Calculated properties

Calculations on an N atom (bonded to 1 H at 1.02 Å and 3 Ga at 1.92 to 1.93 Å; 0.5 Å from the defect's centre; 0.9 Å into the Al0.25Ga0.75N from the interface at the N face (000-1) of Al0.25Ga0.75N) at an N dangling bond (backed by three Ga) with added H (charge +1; spin moment 1 μB; 0.4 Å into the Al0.25Ga0.75N from the interface at the N face (000-1) of Al0.25Ga0.75N) in a stack of polar-oriented Al0.25Ga0.75N with SiO2 overlayers with HSE06 hybrid DFT (remark: one small model of the interface; its carriers may lie in a trap of the stack's own) yield an intrinsic-atomic-orbital (IAO) charge of N (ground state) of -0.82 e.